NiAs-type titanium monosulphide by WC → calculated bandgap energy 0.0 eV
Hf2TaVC4 (space group Cmmm) by PET-OMat-S (machine-learned potential) → arithmetic mean of the Voigt and Reuss shear moduli 183.8 GPa, E_VRH 442.9 GPa, VRH Poisson's ratio 0.205, polycrystalline P-wave velocity 6.524 km s⁻¹, polycrystalline transverse sound velocity 3.976 km s⁻¹, θD from the mean sound velocity 581.5 K
Al2PSb (space group R3m) by r²SCAN → calculated smallest valence-to-conduction band gap at the same k-point 0.842 eV
CsRbAl2S4 (space group C2) by GGA-PBEsol → bulk modulus 17 GPa
Sc4Y3N7 (space group R3m) by HSE → calculated bandgap energy 0.9 eV
CsPb2F5 (space group I4/mmm), +1.6% strain applied along the [100] axis by HSE → calculated bandgap energy 4.8 eV
Mg2AgInSe4 (space group I-42m) by PET-OMAD-S (machine-learned potential) → arithmetic mean of the Voigt and Reuss shear moduli 14.20 GPa, E_VRH 38.81 GPa, single-crystal elastic constant C11 60.94 GPa, single-crystal elastic constant C12 43.27 GPa, single-crystal elastic constant C13 42.86 GPa, single-crystal elastic constant C33 56.50 GPa
Pd2P (space group Fm-3m) by DFT-LDA → density of states N(E) averaged over approximately EF ± 0.2 eV 0.663 states/eV per atom, average vF 5.805 10⁵ m/s